Crystal, Space group, Method, Volume per atom [Å³/atom]
TaRhAl, Imma, DFT (r2SCAN), 15.1